Calculations on a Si vacancy near the interface of Al2O3 on 4H-SiC(0001) (4.0 Å into the 4H-SiC from interface 2, the C face, (000-1), of 4H-SiC against Al2O3, at a site bonded to 4 C) with HISS (remark: one site in one model; a metastable level in HSE06; the defect moves or rebonds away from this site; includes a wider rearrangement of the stack; involves a charge that breaks a bond of the interface's own; the same calculation in HSE06 missed its lab check) yield a thermodynamic transition level ε(+1/0) relative to the 4H-SiC valence band maximum of 1.87 eV.

Calculations on H_i in a-In-Si-Zn-O (In:Si:Zn = 3:1:2) (per-site values, averaged) with HSE06 (relaxed in HSE06) (remark: a learned potential made the glass; not checked against measurements; in r2SCAN it would probably ionise first at some sites; a larger cell would probably lower r2SCAN's barrier at some sites) yield a minimum one-step migration barrier of H from a metal cation to a lattice oxygen, giving OH, in the -1 charge state of 1.03 eV.

Calculations on 6-atom Zn nucleus on a Ti(0001) substrate (unreacted adsorbed state) with DFT-PBEsol (remark: the same calculation in r2SCAN+rVV10 missed its lab check; a larger cell may hold a lower, longer shape; the program warned about an electronic state; the slab's magnetism may be an artefact) yield a heaped or upright minus flat-lying energy difference of 0.67 eV.

With rev-vdW-DF2, we obtain for an ordered monolayer of C6H6O (R-OH → RO* + ½ H2, R = phenyl) on adsorbate-free RuAl(110) (surface density 3.99 molecules per nm², 2 in each cell) (remark: r2SCAN+rVV10's magnetism here may be an artefact) an average number of bonds formed with the substrate of 4 per molecule, a mean bond length between adsorbate O and surface Al of 1.90 Å, a mean bond length between adsorbate O and surface Ru of 2.26 Å and a mean bond length between adsorbate C and surface Ru of 2.51 Å.

Calculations on the band of the umbrella of CH3 bonded to O (mixed with the antisymmetric deformation of CH3 bonded to O; 2 modes per cell) at the reacting site after the step O-H* + SiPh(OMe)3 → O-SiPh(OMe)2* + MeOH on hydroxylated α-Al₂O₃(0001) (15.3 bridging OH/nm²) (cell area 1.4 nm²) with r²SCAN+rVV10 (remark: such values missed their lab check in r2SCAN+rVV10; the product may have lower forms) yield a harmonic frequency ω of the band's lowest-frequency mode of 1467 cm-1 and a position of the band's highest-lying mode in the harmonic approximation of 1473 cm-1.

Calculations on a substitutional zinc impurity at the germanium site in tetragonal GeO₂ (charge 0, spin 1, about Cs symmetry, nucleus: O with 2 Ge at 1.82 to 1.87 Å and 1 Zn at 1.94 Å, 2.52 Å from the atom with the most spin) with r²SCAN on HSE06 geometries (remark: in a test radical the isotropic part was over 25% off the all-electron value) yield an isotropic ¹⁷O hyperfine constant A_iso of -19.3 MHz and a ¹⁷O dipolar hyperfine coupling T (A∥ = a_iso + 2T) of -10.4 MHz.

With r²SCAN+rVV10, we obtain for the etch step (*Si)2(*SiI)SiI + Cl2(g) → (*Si)2SiICl + *SiICl (Cl2 breaking the Si-Si dimer bond) on Si(100)-(2×1):I with one I per dimer atom (1.18 nm² surface cell) (remark: includes the strain of a crowded layer; the saddle may be that of another motion) a zero-point vibrational energy (ZPVE) correction to the barrier height from the adsorbed state of 0.00 eV and a zero-point energy correction to the TS energy with respect to the isolated reactants of 0.01 eV.

With DFT-r2SCAN, we obtain for a near-interface Ga vacancy, Si₃N₄ on the polar faces of Al₀.₂₅Ga₀.₇₅N (distance into Al₀.₂₅Ga₀.₇₅N from interface 1 of 3.2 Å, interface 1 being the metal-polar (0001) face of Al₀.₂₅Ga₀.₇₅N against Si₃N₄, neighbours 4 N) (remark: one site in one model; the defect moves or rebonds away from this site; includes a wider rearrangement of the stack; a broken-symmetry spin state; the same calculation in HSE06 missed its lab check) a spacing of the (q/q−1) and (q+1/q) charge transition levels, U_eff = ε(q/q−1) − ε(q+1/q), at q = +2 of -0.10 eV and a spacing of the (q/q−1) and (q+1/q) charge transition levels, U_eff = ε(q/q−1) − ε(q+1/q), at q = +1 of -0.58 eV.